Simulation summary

Compound; Theory; Remark; Result
P63/mmc Sm (0001)/P63/mmc Pr (0001); r2SCAN+rVV10; -; "work per unit area to separate the interface into two free surfaces 1.95 J/m²; smallest cross-interface atomic separation 3.56 Å; Φ(Sm) − Φ(Pr) -0.04 eV"
Pd(111) on BeO(11−20) (wurtzite structure); r2SCAN+rVV10; this method failed a lab check: a work of adhesion's change between two substrates; "reversible work per unit area to separate the interface into two free surfaces 0.94 J/m²; Wad (capped at 2γ_metal) 0.94 J/m²; Young's contact angle 120 degrees"